{"compound": "Mn7FePd6Ni2", "space_group": "C2", "method": "HSE", "remark": "not the ground state; doubtful: it includes the strain energy of another functional's geometry", "Mn₄Pd₃Ni–Fe₄Pd₃Ni mixing energy (I4/mmm endmembers as reference) [meV per atom]": 15.64}
{"compound": "MnFe7Pd6Ni2", "space_group": "C2", "method": "GGA-PBEsol", "remark": "doubtful: the cell and its end members may not have kept one structure", "Mn₄Pd₃Ni–Fe₄Pd₃Ni mixing energy (I4/mmm endmembers as reference) [meV per atom]": 10.36}
{"compound": "orthorhombic Mn₂Fe₂Pd₃Ni", "space_group": "F222, no. 22", "method": "BEEF-vdW", "remark": "doubtful: it includes the strain energy of another functional's geometry", "Mn₄Pd₃Ni–Fe₄Pd₃Ni mixing energy (I4/mmm endmembers as reference) [meV per atom]": 49.87}